SnSi2O6 (C222), +1.2% biaxial strain in the (001) plane; rigid-ion Morse (force field); energy relative to the unstrained cell: 1.415 meV/atom; mean in-plane stress, positive in tension: 1.123 GPa
Zr2TiV6Mn3 (Immm), +0.5% uniaxial strain along [001]; MACE-MPA-0 (machine-learned potential); energy relative to the unstrained cell: 0.228 meV/atom; uniaxial stress, positive in tension: 1.008 GPa
CaPdP (P63/mmc), +2% biaxial strain in the (10-10) plane; PET-OMat-S (machine-learned potential); energy relative to the unstrained cell: 4.176 meV/atom; mean in-plane stress, positive in tension: 1.615 GPa
SiCoGe (Pnma), -1% uniaxial strain along [010]; PET-OMat-S (machine-learned potential); energy relative to the unstrained cell: 0.490 meV/atom; uniaxial stress, positive in tension: -1.086 GPa
In4PbGe3Te4 (Pm), +1.5% biaxial strain in the (001) plane; HSE06+D3(BJ); energy relative to the unstrained cell: 2.393 meV/atom; mean in-plane stress, positive in tension: 0.877 GPa
CeCoSi (P4/nmm), +0.75% uniaxial strain along [001]; CHGNet 0.3.0 (machine-learned potential); energy relative to the unstrained cell: 0.134 meV/atom; uniaxial stress, positive in tension: 0.336 GPa
BaTl2Se2O8 (R-3m), +5.4% shear strain between [0001] and [11-20]; PET-OMAD-S (machine-learned potential); energy relative to the unstrained cell: 1.914 meV/atom; shear stress: 0.659 GPa
KRuBi2O6 (R3), -3.6% biaxial strain in the (0001) plane; GAM (remark: doubtful); energy relative to the unstrained cell: 10.97 meV/atom; mean in-plane stress, positive in tension: -3.897 GPa
ordered Ge0.5Si0.5O2 (Fdd2), +3% uniaxial strain along [001]; SevenNet-l3i5+D3(BJ) (machine-learned potential); energy relative to the unstrained cell: 2.746 meV/atom; uniaxial stress, positive in tension: 2.031 GPa
ordered Zr0.5Ti0.5SeHBr (R3m), -1.5% biaxial strain in the (0001) plane; PET-OMat-S+D3(BJ) (machine-learned potential); energy relative to the unstrained cell: 5.051 meV/atom; mean in-plane stress, positive in tension: -3.192 GPa
Zr3PtS6Se2 (P3m1), -1.5% biaxial strain in the (0001) plane; MACE-MPA-0+D3(BJ) (machine-learned potential); energy relative to the unstrained cell: 5.098 meV/atom; mean in-plane stress, positive in tension: -2.547 GPa
Ga4AlBAs6 (P3m1), +2% biaxial strain in the (11-20) plane, other dimensions held; SevenNet-0 (machine-learned potential); energy relative to the unstrained cell: 7.890 meV/atom; mean in-plane stress, positive in tension: 2.819 GPa
bismuth niobate (Cmc21), +1% uniaxial strain along [100]; PET-OMat-S (machine-learned potential); energy relative to the unstrained cell: 1.025 meV/atom; uniaxial stress, positive in tension: 2.275 GPa
Ta2Nb2MoP5 (P-6m2), -2.25% uniaxial strain along [11-20]; PET-OMat-S (machine-learned potential); energy relative to the unstrained cell: 5.347 meV/atom; uniaxial stress, positive in tension: -5.035 GPa
ordered Ti0.25Zr0.75S0.25Se1.75 (P3m1), +1.2% biaxial strain in the (0001) plane; r2SCAN+D3(BJ); energy relative to the unstrained cell: 3.043 meV/atom; mean in-plane stress, positive in tension: 1.645 GPa
Au5Sn (R32), +3% shear strain between [0001] and [1-100]; MS-PBEl (remark: doubtful); energy relative to the unstrained cell: 1.809 meV/atom
Ca2LaInS4 (P2/m), -2.4% biaxial strain in the (001) plane; r2SCAN; energy relative to the unstrained cell: 7.467 meV/atom; mean in-plane stress, positive in tension: -1.932 GPa
Cd2Zn3STe4 (R3m), +2.25% shear strain between [1-100] and [11-20]; MACE-MPA-0 (machine-learned potential); energy relative to the unstrained cell: 0.625 meV/atom; shear stress: 0.283 GPa
CdHgS2 (R3m), +0.75% biaxial strain in the (10-10) plane; PBEsol; energy relative to the unstrained cell: 0.681 meV/atom; mean in-plane stress, positive in tension: 0.582 GPa
Ca2Au5Al2 (P4/mmm), -1% biaxial strain in the (100) plane; SG4; energy relative to the unstrained cell: 1.367 meV/atom; mean in-plane stress, positive in tension: -1.270 GPa
ordered Ba0.5Ca0.5TiO3 (Pmm2), -2.4% biaxial strain in the (100) plane; rigid-ion Morse (force field) (remark: doubtful); energy relative to the unstrained cell: 11.86 meV/atom; mean in-plane stress, positive in tension: -6.787 GPa
B-Ta2O5 (C2/c), -1.5% uniaxial strain along [100]; MACE-MPA-0 (machine-learned potential); energy relative to the unstrained cell: 2.032 meV/atom; uniaxial stress, positive in tension: -3.514 GPa
Pt5Ga3 (Pbam), -3% uniaxial strain along [001], other dimensions held; r2SCAN (remark: doubtful); energy relative to the unstrained cell: 13.05 meV/atom
Mg3Pd4Ga2 (P-3m1), +2.4% biaxial strain in the (0001) plane; SOGGA (remark: doubtful); energy relative to the unstrained cell: 12.78 meV/atom